## tetragonal YBa2Cu3O6 in P4/mmm
PBEsol results
remark: doubtful
average DOS within approximately ±0.4 eV of the Fermi level: 0.385 states/eV per atom

## V4ZnC2As in P-6m2
HSE12s results
average DOS within approximately ±0.2 eV of the Fermi level: 0.399 states/eV per atom

## Fe7Co5PdNi in P4mm, #99
r²SCAN results
magnetic moment: 2.19 μB per atom

## C2H6O6 in P21/c
HSE06+BSE results
lowest direct exciton binding energy: 3.146 eV

## YFeB in P4/nmm, +1% biaxial strain in the (001) plane
MS1 results
remark: doubtful: it relaxed to a cell whose proportions differ from the given one's by over 8%
mean atomic volume: 16.1 Å³/atom

## Sn4GeS4Se6 in P3m1, #156, +3.6% strain applied along the [0001] axis
HSE06+D3 results
mean ε_trans: -0.118 %

## Mn3FePt4 in P4/mmm, #123
PBEsol results
remark: not the ground state
magnetic moment: 1.98 μB per atom

## Nb2SnReSe8 in Cm
LDA results
average DOS within approximately ±0.4 eV of the Fermi level: 0.397 states/eV per atom